Compound  System  Method  Interatomic distance d(Se-Cl) [Å]  Interatomic distance d(Se-N) [Å]  Cl–Se–N angle [degrees]
gaseous SeCl(NCO)⁻  doublet, anion of: chloro(isocyanato)selenium  ωB97X-D3(BJ)  2.460  2.001  156